DFT results

DFT (PBE) gives SnGeSi2O8 in P1 an enthalpy of formation of -2.06 eV/atom. PW91 gives the (1 0 0) surface of tetragonal hafnia (3.6 Å slab) (remark: doubtful: it includes the strain energy of another functional's geometry) a surface formation energy of 0.93 J/m2. PET-OMat-S (machine-learned potential) gives an indium substitutional on silicon (InSi) (next to 1 Hf, 2 Si, 4 Ti and 2 Zr) in Ti$_2$ZrHfSi$_4$ in P-1 (1 in every 16 substituted) a substitutional energy of 1.90 eV. DFT (PBE) gives a (110)-oriented film of LaC$_2$ (lanthanum dicarbide) (thickness ≈ 14 Å) an electron work function of 2.40 eV. r2SCAN meta-GGA predicts that the (100) surface of D022 NbPd3 in I4/mmm (3.9 Å film) has an electron work function of 4.85 eV. revPBE predicts that α-magnesium sulfate has a computed largest gap near E$_F$ of 5.784 eV and a computed energy gap between occupied and unoccupied states of 5.784 eV. DFT (PBEsol) gives the (100) surface of ZrO2 in P42/nmc (3.6 Å film) an ionization potential (IP) of 6.31 eV. r2SCAN+rVV10 gives the (1 0 0) surface of Cu$_2$LaSi$_2$ in I4/mmm (8.2 Å slab) an electron work function of 3.96 eV. DFT (PBEsol) predicts that the (110) surface of ScHfCu2 in P4/mmm (6.8 Å film) has a surface formation energy of 1.68 J/m2. r2SCAN+rVV10 gives an atomically thin sheet of H$_4$FeMnO$_4$ in P2/m (2-layer-thick film) (remark: not the ground state) a net magnetization of 0.90 μB per atom. MACE-MPA-0 (machine-learned potential) gives the (1 0 0) surface of SiC (silicon carbide) in Pmma (6.0 Å slab) a surface formation energy of 1.58 J/m2. Experiment gives SiC (hexagonal, P63mc) a mean surface energy of 3 J/m². PBE+D3(BJ) gives a sheet of TaMoSe4 in Cm (1 layer) a cleavage energy of 0.61 J/m2.